Within HSE, the (11-20) surface of RbLaSe2 (space group R-3m) (8.8 Å film) is found to have an electron affinity χ of 1.83 eV.

Within GGA-PBEsol, MgCdZnSe3 (space group P3m1) is found to have an elastic stiffness constant C13 of 36.23 GPa, an elastic stiffness constant C33 of 90.46 GPa, an elastic stiffness constant C44 of 15.02 GPa, a Hill-averaged Poisson ratio of 0.349, a longitudinal sound velocity vl (polycrystalline) of 4.024 km/s and a transverse sound velocity vt of the polycrystalline aggregate of 1.938 km/s.

Within r²SCAN, K2IrBr6 (space group Fm-3m) is found to have an average volume per atom of 30.3 A^3/atom.

Sn substituting for Zr (next to 6 Te) in Zr3Se2Te4 (space group P-3m1) (1 in 12) was studied in PET-MAD-S 1.6 (machine-learned potential) (remark: doubtful: it includes the strain energy of another functional's geometry), where its substitution energy equals 2.96 eV.

Within PET-MAD-S 1.6 (machine-learned potential), v_Ba[0] in Ba2Au3Sn4As (space group P-4m2) (30-atom cell, from the pure elements) is found to have an energy of formation of 3.54 eV.

Within GGA-PBEsol, ordered ZnGa1.5Al1.5 (space group C2/m) is found to have a density of states N(E) averaged over approximately EF ± 0.4 eV of 0.344 states/eV per atom.

The (111) surface plane of NbRh3 (space group Pm-3m) (11.1 Å film) was studied in LDA, where its density of states N(E) averaged over approximately EF ± 0.2 eV equals 0.896 states/eV per atom.

Within HSE, Ir substituting for Pt in a sheet of PtSe4 (1 in 4) is found to have a WF of 5.43 eV.

Within GGA-PBEsol, v_Ge[0] in Ti4Co7Ge6 (space group Im-3m) (34-atom cell) is found to have a mean radial displacement of the defect's first coordination shell (positive outward) of -0.025 Å and a largest atomic shift in the host crystal of 0.277 Å.

Au_Si in Zn2SiO4-V (space group Imma) (1 in 4) was studied in GGA-PBEsol, where its substitution energy equals 10.68 eV.

A (10-11) thin film of PtAg2 (about 11 Å thick ({511} on the underlying cubic axes), with Pd for the outermost Ag) was studied in r²SCAN, where its density of states N(E) averaged over approximately EF ± 0.2 eV equals 0.491 states/eV per atom.

Ga_Al (site 4 of 4) in CaMg3Al8 (space group P3m1) (1 in 24) was studied in GGA-PBEsol, where its substitution energy equals -0.21 eV.